DFT results

Crystal, Symmetry, System, Theory, Remark, Energy of substitution [eV]
ZrTi2Sn2S10, P3m1, "point defect P_{S} (site 6 of 10), 1 of 30 replaced", r2SCAN+D3(BJ), -, 2.5
MgTi3C, Pm-3m, "point defect In_{Mg}, 1 of 8 replaced", GGA-PBEsol, -, -1.5
Cs3RhF6, R-3, "point defect Rb_{Cs} (site 1 of 2), 1 of 9 replaced", WC, doubtful: it includes the strain energy of another functional's geometry, -0.1
chalcopyrite CuInSe2, -, "point defect Y_{In}, 1 of 8 replaced", r²SCAN, -, -2.5